formula & symmetry & system & method & result \\
\hline
CaAuZn$_{3}$ & I4mm & - & PET-OMAD-S (machine-learned potential) & atomic volume 18.7 A^3/atom \\
TiMo2Si2C5 & P3m1 & - & DFT (r2SCAN) & atomic volume 11.8 A^3/atom \\
ordered Sn$_{0.5}$Si$_{0.5}$O$_{2}$ & Cmmm & -3% biaxial strain in the (001) plane & DFT-LDA & atomic volume 9.5 A^3/atom \\
MgLaPd$_{2}$ & R$\bar{3}$m & - & DFT (r2SCAN) & calculated band gap E$_{g}$ 0.00 eV \\